Simulation summary

Within DFT-r2SCAN, Ti-site S at the (131) twin boundary in the C54 phase of TiSi2 (most stable site, one solute atom per 0.73 nm², with a the shortest axis and c the longest) is found to have a nearest Ti neighbor distance of the S solute of 2.36 angstrom, a nearest Si neighbor distance of the S solute of 2.38 angstrom, a Bader charge of the S solute of -1.19 e and a Voronoi cell volume of the S solute of 14.1 Å³.